Computed values

Compound	Space group	Functional	Remark	Total energy with respect to the F-43m-ordered phase [meV per atom]
ZrNF	P-43m	HSE	doubtful: it includes the strain energy of another functional's geometry	-132.3